Simulation summary

## W diffusion in bulk Cu
r2SCAN results
remark: this method missed its lab check
migration barrier of the pair of substitutional W and a vacancy on Cu sites: 1.15 eV